DFT results

an isolated pair of neutral Zn and I atoms, lowest electronic state found, spin-unrestricted / scalar-relativistic r2SCAN / ⟨S²⟩(R = 0.3 Å) 0.75 / ⟨S²⟩(R = 0.35 Å) 0.75 / ⟨S²⟩(R = 0.4 Å) 0.75 / ⟨S²⟩(R = 0.45 Å) 3.76 / ⟨S²⟩(R = 0.5 Å) 3.75 / ⟨S²⟩(R = 0.6 Å) 0.75
the reaction MoCl5* → MoCl4* + Cl* on Mo(110) precovered with 14.3 Zn per nm², 1.12 nm² cell / rev-vdW-DF2 (remark: this method missed its lab check on clean surfaces' barriers; the clean surface's value is doubtful) / ΔETS relative to the clean surface (gas-phase reference for both) 3.75 eV
cluster of 2 Sn atoms on α-cristobalite SiO2(101) with 4.9 surface F per nm², most stable cluster geometry obtained, surface reaction not included / PBEsol (remark: the same calculation in r2SCAN+rVV10 missed its lab check) / energy gain per atom on clustering of isolated adatoms (positive if clustering is favourable) 1.30 eV / E_(N−1) + E1 − EN (adsorbed clusters and isolated adatom) 2.61 eV
H-Si(111) surface with each top Si atom singly terminated, etch step (*Si)3SiBr + HF(g) → (*Si)2SiBrF + *SiH (HF breaking the Si-Si back bond), computational cell spanning 1.15 nm² in the surface plane / HSE06-D3(BJ)//r2SCAN+rVV10 (remark: not checked against measurements) / pre-reaction adsorption energy (negative = favorable) -0.21 eV
the reaction cyclo[CH2CHCHCHCH2CHCHCH]* → cyclo[CH2CHCHCHCHCHCHCH]* + H* on Si-terminated PtSi(011) (axes b < a < c) / optB88-vdW//rev-vdW-DF2 (remark: the same calculation in rev-vdW-DF2 missed its lab check) / reaction barrier measured from the adsorbed reactant 0.85 eV
low-density amorphous InGaZnO4 (5.53 g/cm³), O atom (bonded to 2 In and 2 Ga; 2.83 Å from the defect) at an O vacancy holding one H (charge -1; as H on metal; the missing O was bonded to 2 In and 1 Zn; nearest metals In at 2.0 Å, In at 2.1 Å, Zn at 2.7 Å, Zn at 3.5 Å and In at 3.6 Å) / HSE06 on r2SCAN geometries (remark: such values missed their lab check; a learned potential made the glass; it may ionize in a larger cell; metals trap two of the electrons, and in HSE06 such forms are almost never as stable as charge +1; the sign means little, as η is near 1) / C_Q(¹⁷O) -2.51 MHz
SiH2Cl_ads on iridium (111) / rev-vdW-DF2 (remark: this method missed its lab check) / ΔEf (vs. SiH4(g), HCl(g), H2(g)) -2.39 eV
bare Ru(0001) slab, Cl atom (in Cl3Mo; bonded to Mo, and to Ru of the surface; Cl-Mo 2.48 Å, Cl-surface Ru 2.52 Å) of the adsorbed product of the step MoCl4* → MoCl3* + Cl* (earlier: MoCl5 dissociates at its bond to Cl), coverage 0.99 × 10¹⁴ cm⁻² / r2SCAN on r2SCAN+rVV10 geometries (remark: the product may have lower forms) / Q_Bader of Cl (ground state) -0.55 e / Cl Bader charge (core-hole state, incl. hole charge) -0.03 e / Bader electron gain ΔN of the adsorbate in response to core ionization (overestimates the transferred charge) 0.71
O-deficient site (V_O) with added N close to the a-HfO2/a-InGa3Zn2O8 interface, 2.0 Å deep in a-HfO2, measured from interface 1 / HSE06 (remark: one site in one model) / net spin moment of the cell at charge +3 0.00 μB / minimum bond length at the N atom (N–O bond), charge state +3 1.389 Å / q_IAO(N), charge state +3 -0.14 e
gas-phase electron-impact dissociative ionization MgClI + e⁻ → I⁺ + MgCl + 2e⁻ / PBE0-D3(BJ)//ωB97X-D3(BJ) (remark: not checked against measurements) / thermodynamic threshold (T = 0 K) 13.69 eV
Ge(100)-(2×1), with one F on each dimer atom, etch step (*Ge)GeF3 + HF(g) → *GeH + GeF4(g) (HF breaking the last Ge-Ge back bond; once the site has reacted with 2 F2), 1.28 nm² cell / r2SCAN+rVV10 (remark: this method missed its lab check on barriers; a higher saddle may lie on the way; may include the relief of strain in an etched pit; the by-product is still bonded) / reverse activation energy relative to the adsorbed products 1.14 eV
bare Co(0001), ordered monolayer of the phosphonic acid C11H25O3P (R-PO(OH)2 → RPO3H* + ½ H2, R = undecyl), 4.76 molecules per nm², 1 per cell / optB88-vdW on rev-vdW-DF2 geometries (remark: not checked against measurements; noisy by about 0.05 eV) / WF of the uncoated surface 5.24 eV